[transition-state theory on HSE06-D3(BJ)//r²SCAN+rVV10] amorphous HfO₂ surface with 6.7 OH groups per square nanometer, reaction O-TiCl3* + H2O → O-TiCl2(OH)* + HCl (co-reactant's ligand exchange; following O-H* + TiCl4 → O-TiCl3* + HCl; the grafted Ti is bonded to one O and one OH of the surface), periodic cell with a 1.19 nm² cross section (remark: r2SCAN+rVV10 missed its lab check on barriers; one patch of a glass that a learned potential made; the products lie above the transition state): common logarithm of the reaction rate in s⁻¹ per open site under 1 Torr of reactant gas at 100 °C = 2.9, common logarithm of the reaction rate in s⁻¹ per open site under 1 Torr of reactant gas at 200 °C = 2.7, common logarithm of the reaction rate in s⁻¹ per open site under 1 Torr of reactant gas at 300 °C = 2.6, common logarithm of the reaction rate in s⁻¹ per open site under 1 Torr of reactant gas at 400 °C = 2.6, log10 of the rate constant (s⁻¹) for reaction from the adsorbed state at 100 °C = 5.9, log10 of the rate constant (s⁻¹) for reaction from the adsorbed state at 200 °C = 7.2
[rev-vdW-DF2] unmodified GaN (101̄0) surface, ordered monolayer of the thiol C11H22S (R-SH → RS* + H*, R = undec-10-enyl, H* on a surface anion), surface density 3.04 molecules per nm², 1 in each cell (remark: not checked against measurements): energy change per molecule on reaction of the gas with the uncoated surface (negative if energy is released) = -3.55 eV, area-normalised energy of reaction between the uncoated substrate and the vapour (negative when exothermic) = -10.8 eV/nm²
[PBEsol ΔSCF on r²SCAN+rVV10 geometries] bare Ru(0001), Cl atom (bonded to 3 Ru of the surface) of the adsorbed product of the step SiCl4 → SiCl3* + Cl*, coverage 0.99 per nm² (remark: not checked against measurements; the product may have lower forms): Cl 2p3/2 binding energy shift relative to Cl bonded to Si in gas-phase SiCl₄ (work function of the adsorbate-free surface added) = -2.54 eV
[DD-r²SCAN] alpha-Al₂O₃ [R3̄c], rhenium-on-aluminum substitution (ReAl), spin-polarized, total moment 1 μB at charge state +3 and 2 μB at charge state +2: (+3/+2) charge transition level above the VBM = 1.85 eV, (+3/+2) charge transition level below the CBM = 8.30 eV
[PBE0-D3(BJ) on r²SCAN+rVV10 geometries] amorphous TiSi2O6, one Ne atom, at one cell's bottleneck, in a ring of 2 Ti, 4 Si and 6 O atoms, centred 1.91 Å from the nearest atom of the undisturbed glass, closest contact Ne to O 2.45 Å (remark: not checked against measurements; a learned potential made the glass): E_a for permeation (highest transition state on the easiest route through the glass vs. the free gas) = 0.49 eV
[transition-state theory on RPBE//r²SCAN+rVV10] α-cristobalite SiO₂(101) slab with 4.9 single Si–OH groups per square nanometer of surface, reaction Y-O-H* + GaMe3 → Y-O-GaMe2* + CH4 (next cycle's ligand exchange; following O-H* + YCp3 → O-Y(C5H5)2* + CpH and then O-Y(C5H5)2* + H2O → O-Y(C5H5)(OH)* + CpH and then O-Y(C5H5)(OH)* + H2O → O-Y(OH)2* + CpH; the grafted Y is bonded to three O and one OH of the surface), periodic cell with a 1.63 nm² cross section (remark: r2SCAN+rVV10 missed its lab check on barriers; a surface group had already gained or lost an atom, unlike in the equation; the starting fragment isn't quite the equation's): common logarithm of the reaction rate in s⁻¹ per open site under 1 Torr of reactant gas at 200 °C = -7.9, common logarithm of the reaction rate in s⁻¹ per open site under 1 Torr of reactant gas at 300 °C = -6.5, common logarithm of the reaction rate in s⁻¹ per open site under 1 Torr of reactant gas at 400 °C = -5.5, log10 of the rate constant (s⁻¹) for reaction from the adsorbed state at 100 °C = -1.1, log10 of the rate constant (s⁻¹) for reaction from the adsorbed state at 200 °C = 2.0, log10 of the rate constant (s⁻¹) for reaction from the adsorbed state at 300 °C = 4.0
[r2SCAN] amorphous InZnO_x (In/Zn = 1/2), O atom (bonded to 1 In and 3 Zn at 1.91 to 2.08 Å), no defects, quench #7 (remark: such values missed their lab check; a learned potential made the glass): ¹⁷O quadrupolar coupling constant C_Q = -1.07 MHz, asymmetry parameter of the nuclear quadrupole interaction = 0.46
[harmonic transition-state theory on optB88-vdW//rev-vdW-DF2] the reaction HCOOH* → HCOO* + H* on Ir(111) precovered with 7.8 CO per nm², 1.03 nm² cell (remark: the same calculation in rev-vdW-DF2 missed its lab check on clean surfaces' barriers; the layer rearranges into a higher form than its reference, and a lower one may exist; any barrier to entering the layer is left out): log10(reaction probability per collision from the gas) at 300 °C, site blocking by the layer ignored = -2.5
[r2SCAN] zinc-blende InP [F-43m], N on P's site next to O on P's site, charge -1, C1 but nearly Cs symmetry, local vibrational mode: the 2nd highest of 5: ν_harm(¹⁵N) − ν_harm(¹⁴N) for isotopic substitution of the defect N = -14.7 1/cm
[rev-vdW-DF2] dissociation of adsorbed N₂H₄ into adsorbed NH₂NH and H on PF₃-precovered Mo(110) (3.6 PF₃ per nm²), simulation cell of 1.12 nm² in the surface plane (remark: not checked against measurements): ΔE of reaction with adsorbates at infinite separation = -0.98 eV
[HSE06] monoclinic O₂Zr, oxygen self-interstitial (Oᵢ), spin-polarized, total moment 1 μB at charge state -1 and 0 μB at charge state -2 (remark: one charge is never the lowest (negative U); such values missed their lab check): FWHM at 0 K of the luminescence from electron capture by a centre of charge -1 = 0.66 eV
[RPBE] TeZn [F4̄3m], [110] tensile deformation with full transverse and shear relaxation: tensile stress (true) at 1% extension = 0.55 GPa, tensile stress (true) at 2.5% extension = 1.31 GPa, tensile stress (true) at 5% extension = 2.47 GPa, tensile stress (true) at 7.5% extension = 3.43 GPa, tensile stress (true) at 10% extension = 4.22 GPa, tensile stress (true) at 12.5% extension = 4.85 GPa
[DD-PBE0 on HSE06 geometries] β-Ga₂O₃, iron–magnesium complex (FeGa–MgGa), charge -1, spin 5/2, on the Ga site with 6 O at a mean 2.00 Å and the Ga site with 6 O at a mean 2.00 Å, about C1 symmetry, nucleus: Mg with 6 O at 2.00 to 2.14 Å, part of the defect, 3.01 Å from the atom with the most spin: ²⁵Mg nuclear quadrupole coupling constant = 4.21 MHz, integrated spin magnetization in the atom's Voronoi volume = 0.002 electrons
[HSE06-D3(BJ)//r²SCAN+rVV10] Si(100)-(2×1), with one Br on each dimer atom, etch step (*Si)2(*SiBr)SiBr + HF(g) → (*Si)2SiBrF + *SiHBr (HF breaking the Si-Si dimer bond), 1.18 nm² cell (remark: its k-points omit Γ, so the gap may be too wide): calculated initial thin-slab band gap including surface states = 1.93 eV, E_HOMO (slab, before reaction, vs. vacuum) = -6.26 eV, slab conduction band minimum (CBM) including surface states, relative to vacuum, before reaction = -4.33 eV, calculated thin-slab band gap including surface states at the transition state = 1.97 eV, calculated E_g of the thin slab with adsorbed products, surface states included = 1.96 eV
[r²SCAN with HSE06 band edges] C [Fd3̄m], interstitial silver atom (Agᵢ), growth conditions chosen to minimise the dopant's formation energy, Ag chemical potential 0 eV referenced to the element (remark: a lower state may be missing; not checked against measurements): energy of formation for net charge +1 with the electron chemical potential at the VBM = 22.96 eV
[BEEF-vdW on rev-vdW-DF2 geometries] unpassivated θ-TaN(0001), Ta-terminated, ordered monolayer of the amine C12H27N (R-NH2 → RNH2*, R = dodecyl), surface density 5.38 molecules per nm², 2 in each cell (remark: this kind of calculation missed its lab check; such changes were mostly too negative): work function difference (coated minus uncoated) = -3.10 eV